We ran DFT (PBEsol) on Hg1 Se2 Te4 Zn5 [P3, trigonal] and found that its Hill shear modulus is 22.35 GPa, its Young's modulus (Voigt–Reuss–Hill average) is 58.63 GPa, its single-crystal elastic constant C11 is 83.14 GPa and its single-crystal elastic constant C12 is 39.24 GPa.

When TiSiC2 [P3m1] is calculated with DFT (PBEsol), the elastic Debye temperature θD is 682.9 K.

When the (010) Ir1 V5 surface [Cmmm, orthorhombic] (film 12.5 angstroms in thickness) is calculated with hybrid DFT (HSE06) (remark: doubtful: it includes the strain energy of another functional's geometry), the γ_surf is 3.41 J/m2.

When the (11-20) 2H-aluminum phosphide surface (film 11.6 angstroms in thickness) is calculated with DFT (PBEsol), the ionization potential is 5.78 eV.

We ran rVV10 on the point defect Se_{I} (site 2 of 2) in iodine [Cmcm, orthorhombic] (substituted fraction x = 1/32) (remark: doubtful: it relaxed to a cell whose proportions differ from the given one's by over 8%) and found that its total spin moment per cell is 0.897 Bohr magnetons and its largest atomic spin magnetic moment is 0.248 Bohr magnetons.

When Bi2 Ti1 [Fddd, orthorhombic] is calculated with PET-OMat-S (machine-learned potential), the enthalpy of formation is -0.10 eV/atom.

When the (110) surface of Zr3Ga7 [C2/m] (7.7 Å film) is calculated with DFT (PBEsol), the workfunction is 4.06 eV.

When the neutral point defect V_{Cu} (9-fold site) in Al1 Cu3 La3 [P2_1/m, monoclinic] (cell size N_atoms = 28) is calculated with r2SCAN+rVV10, the average DOS within approximately ±0.4 eV of the Fermi level is 0.855 states/eV per atom.

We ran PET-OMat-S (machine-learned potential) on the (11-20) As2 Ba1 Hf1 surface [P6_3/mmc, hexagonal] (film 6.0 angstroms in thickness) and found that its γ_surf is 0.74 J/m2.

When the point defect W_{Sc} in Sc1 Te1 Zr1 [P4/nmm, tetragonal] (substituted fraction x = 1/8) is calculated with hybrid DFT (HSE06), the average DOS within approximately ±0.4 eV of the Fermi level is 0.516 states/eV per atom.

When a neutral Al vacancy (site 1 of 5) in Ba2ZnAl7 [P-4m2] (40-atom cell) is calculated with DFT (r2SCAN), the average outward displacement of the defect's nearest neighbors is -0.091 angstrom and the largest atomic shift in the host crystal is 0.126 angstrom.

When the point defect S_{C} in C1 Sn1 Y3 [R-3m, rhombohedral] (substituted fraction x = 1/7) is calculated with DFT (r2SCAN), the average DOS within approximately ±0.4 eV of the Fermi level is 0.470 states/eV per atom.

We ran hybrid DFT (HSE06) on the point defect Ni_{Ti} in C54 titanium disilicide [Fddd, orthorhombic] (substituted fraction x = 1/12) and found that its substitutional energy is 2.27 eV.

We ran HISS on Hf3Ta2NbN6 [P3m1] and found that its average DOS within approximately ±0.4 eV of the Fermi level is 0.222 states/eV per atom.

When the (010) Co7 Ga3 surface [C2/m, monoclinic] (film 4.0 angstroms in thickness) is calculated with DFT (r2SCAN), the mean nearest-neighbor separation is 2.410 angstrom, the slab thickness between the outermost nuclei is 2.640 angstrom and the shortest interatomic distance is 2.356 angstrom.

When C13 Cd12 N26 Sr1 [R-3, rhombohedral] is calculated with HISS, the calculated width of the largest electronic gap close to EF is 4.321 eV and the calculated gap between the highest occupied and lowest unoccupied levels is 4.321 eV.

We ran DFT-LDA on Al1 As2 Ga3 In2 P4 [C2, monoclinic] (remark: doubtful: it includes the strain energy of another functional's geometry) and found that its enthalpy of formation is -0.34 eV/atom.

When the (110) Cr1 Ni5 surface [P4/mmm, tetragonal] (film 5.2 angstroms in thickness) is calculated with DFT (PBEsol) (remark: doubtful), the calculated band gap Eg is 0.00 eV.

When the neutral point defect V_{Li} in Li1 Nb2 O4 [Pnnm, orthorhombic] (cell size N_atoms = 28) is calculated with DFT (PBEsol), the average DOS within approximately ±0.4 eV of the Fermi level is 0.530 states/eV per atom.

We ran r2SCAN+rVV10 on Bi substituting for Ti (site 1 of 2) in Hf2ZrTi2S10 [P3m1] (1 in 6) and found that its length of lattice vector a is 3.597 angstrom, its unit cell dimension c is 28.99 angstrom, its mean distance between the dopant and its 6 nearest neighbours is 2.701 angstrom and its ΔV/V (per-atom volumes) is 1.836 %.

We ran hybrid DFT (HSE06) on In1 N3 Sc2 [C2/c, monoclinic] and found that its calculated minimum direct energy gap is 2.625 eV.

When a (100) film of PdCu3 (about 7 Å thick, with Cd for the outermost Cu) is calculated with DFT-LDA, the calculated band gap Eg is 0.00 eV.

We ran PET-OMAD-S (machine-learned potential) on B2NP [Pmc21] and found that its elastic Debye temperature θD is 1252 K.

When Co8 Si1 [I4/mmm, tetragonal] is calculated with optPBE-vdW (remark: doubtful: it includes the strain energy of another functional's geometry), the enthalpy of formation is -0.08 eV/atom.

We ran hybrid DFT (HSE06) on the point defect H_{O} (site 2 of 3) in double perovskite calcium orthotellurate (substituted fraction x = 1/24) and found that its calculated width of the largest electronic gap close to EF is 2.692 eV, its calculated gap between the highest occupied and lowest unoccupied levels is 1.281 eV, its total spin moment per cell is 1 Bohr magnetons and its largest atomic spin magnetic moment is 0.142 Bohr magnetons.

When the neutral point defect V_{Se} (site 2 of 6) in ordered CdS0.25Se0.75 [Pm, monoclinic] (32 atoms per supercell, pure elements as reference) is calculated with hybrid DFT (HSE06), the ΔEf is 3.01 eV.

When the point defect Mo_{Bi} in Bi3 La8 Se1 Te4 [R-3m, rhombohedral] (substituted fraction x = 1/6) is calculated with DFT (r2SCAN), the average DOS within approximately ±0.4 eV of the Fermi level is 0.494 states/eV per atom.

We ran HISS+SOC on the (100) Sb1 Y2 surface [P4/nmm, tetragonal] (film 6.6 angstroms in thickness) and found that its average DOS within approximately ±0.2 eV of the Fermi level is 0.822 states/eV per atom.

When the (110) Nb1 O4 V1 surface [C2/m, monoclinic] (film 3.7 angstroms in thickness) is calculated with r2SCAN+D3(BJ)-ATM, the largest atomic spin magnetic moment is 1.596 Bohr magnetons.

We ran TPSS on a free-standing 2D crystal of ordered In0.5Al0.375Ga0.125S0.75Se0.25 (remark: doubtful: it includes the strain energy of another functional's geometry) and found that its enthalpy of formation is -0.67 eV/atom.

When the neutral point defect Ga_{Sb} (site 3 of 8) in ordered Ga0.125Al0.875Sb [Cm, monoclinic] (32 atoms per supercell, pure elements as reference) is calculated with DFT-LDA (remark: doubtful: it includes the strain energy of another functional's geometry), the ΔEf is 1.90 eV.

We ran HSE12s on the (100) Fe2 Na2 O1 Se2 surface [I4/mmm, tetragonal] (film 6.0 angstroms in thickness) and found that its calculated band gap Eg is 0.00 eV.